DFT results

| Compound | Space group | Theory | Root-mean-square displacement of nickel along the c axis at 298 K [angstrom] | rms displacement of Ni perpendicular to c at 298 K [angstrom] | Root-mean-square displacement of aluminum along the c axis at 298 K [angstrom] | rms displacement of Al perpendicular to c at 298 K [angstrom] | Root-mean-square displacement of sulfur along the c axis at 298 K [angstrom] | rms displacement of S perpendicular to c at 298 K [angstrom] |
|---|---|---|---|---|---|---|---|---|
| NiAl2S4 | P4122, #91 | DFT (r2SCAN) | 0.082 | 0.080 | 0.080 | 0.080 | 0.077 | 0.076 |